First-principles data

PBEsol on HSE06 geometries predicts that Mn substituting for Ga paired with a N-site vacancy (MnGa–VN) in gallium nitride (charge +2, spin 3/2, about Cs symmetry, nucleus: Ga with 4 N at 1.93 to 1.99 Å, 3.17 Å from the atom with the most spin, mean of 2 alike) (remark: may be spin-contaminated; the isotropic part lacks core polarization) has an isotropic hyperfine parameter a(⁶⁹Ga) of 25.0 MHz and an axial hyperfine coupling constant b of ⁶⁹Ga (with A∥ = a + 2b) of 1.87 MHz.

HSE06 predicts that Ti substituting for Ga paired with interstitial O (Ti_Ga–O_i) in β-gallium oxide (charge 0, spin 1/2, on the Ga site with 6 O at a mean 2.00 Å, about C1 symmetry, nucleus: Ga with 6 O at 1.88 to 2.14 Å, 3.35 Å from the atom with the most spin) (remark: this charge is never the stable one; the isotropic part lacks core polarization) has an isotropic hyperfine parameter a(⁶⁹Ga) of -30.4 MHz and an axial hyperfine coupling constant b of ⁶⁹Ga (with A∥ = a + 2b) of 1.31 MHz.